[PBEsol] MgBa₂SeO₆ [Fm-3m, #225]: B_0 = 130 GPa
[PBEsol] Sr₃BaSeTe₃ [Amm2, #38], (010) plane strained biaxially by +2%: harmonic mean of the directional hole effective masses = 0.376 m_0, E(ε) − E(0) = 7.888 meV/atom, mean in-plane normal stress in the tension-positive convention = 1.682 GPa
[LDA] V₂Se [P4/nmm, #129], uniaxial strain ε = +1.6% along [001]: density of electronic states g(E) within roughly 0.2 eV on either side of the Fermi level = 0.859 states/eV per atom
[r2SCAN] Ir8Ge [I4/mmm]: density of electronic states g(E) within roughly 0.2 eV on either side of the Fermi level = 1.173 states/eV per atom
[SevenNet-0 (machine-learned potential)] MnHgMg₂Te₄ [P3m1, #156] (remark: not the ground state): cell volume per atom = 35 A^3/atom
[rVV10] Fe₂I₅Br [Cm, #8], cell parameters taken from Ir₂I₅Br: density of electronic states g(E) within roughly 0.2 eV on either side of the Fermi level = 0.971 states/eV per atom, spin polarization near the Fermi level = 19.97 %, maximum local spin moment = 3.340 μB
[MACE-MPA-0 (machine-learned potential)] Ba2IrPtS6 [Fm-3m]: cell volume per atom = 22 A^3/atom
[PET-MAD-S 1.6+D3(BJ) (machine-learned potential)] GaScYN₃ [Imm2, #44], at 7.5 gigapascals: cell volume per atom = 11 A^3/atom
[SCAN] BaAl2HfO6 [R32]: average electron effective mass = 0.57 m_0
[r2SCAN] Ru2NiSnSi2 [P4/mmm]: B_0 = 200 GPa
[PBEsol] TiCo6Al5 [Cmmm]: density of electronic states g(E) within roughly 0.4 eV on either side of the Fermi level = 0.606 states/eV per atom, polycrystalline shear modulus in the Voigt-Reuss-Hill approximation = 97.49 GPa, VRH Young's modulus = 250.8 GPa, Poisson's ratio (Voigt–Reuss–Hill average) = 0.286, polycrystalline longitudinal sound velocity = 7.094 km s⁻¹, aggregate shear-wave velocity V_S = 3.882 km s⁻¹
[PBEsol] IrSr₂ [Fm-3m, #225]: density of electronic states g(E) within roughly 0.2 eV on either side of the Fermi level = 0.876 states/eV per atom, avg. Fermi velocity v_F = 3.631 10⁵ m/s
[HSE06] Ta2MoSe4Te2 [P3m1], +3% biaxial strain in the (0001) plane: computed band gap E_g = 0.0 eV
[HSE06] Co4PtAl5 [P4/mmm]: density of electronic states g(E) within roughly 0.2 eV on either side of the Fermi level = 0.110 states/eV per atom
[MGGAC] C₄Cl₃CoO₄Pb [R3, #146]: average electron effective mass = 3.38 m_0
[HSEsol] AlGa₂InSb₄ [P-42m, #111]: computed band gap E_g = 0.8 eV